DFT results

The reaction CH4(g) + H* → CH3* + H2(g) (exchange with a surface group; the two bonds swap partners) at a surface Si atom on hydrogen-terminated 4H-SiC(0001) surface (in-plane supercell area 0.98 nm²) was studied in r²SCAN+rVV10, where its length of the newly formed C-Si bond in the product equals 1.87 angstrom. Within r²SCAN+rVV10, the reaction C2H4(g) → C2H4* (addition to dangling bonds; one C atom bonds to each site) at neighbouring atoms of two dimers in one row (bare Si and bare Si) on clean Si(001)-(2×1) (in-plane supercell area 2.36 nm²) (remark: a state with two lone dangling bonds may have a lower, spin-polarized form) is found to have a R_C–Si (product, shorter of two bonds formed) of 1.94 angstrom and a C–Si bond distance in the final state (FS) for the longer of the two new bonds of 1.95 angstrom.